r2SCAN on r2SCAN+rVV10 geometries gives a surface Ru atom (bonded to H and 9 Ru, and to Si of the adsorbate; 0.1 Å above the adsorbate-free surface's top heavy atom; one of 6 alike) beside reacted trisilylamine (split into H6NSi3 (on Ru) and 3 × H (on Ru)) on bare (0001)-oriented ruthenium surface (surface coverage 0.99 nm⁻²) (remark: other products may be lower) a Bader charge of Ru (ground state) of -0.21 e, a Bader charge of Ru (with the core hole, counting its charge) of -0.49 e and a range of the initial-state Ru 3d5/2 shifts over the like atoms (highest less lowest) of 0.13 eV.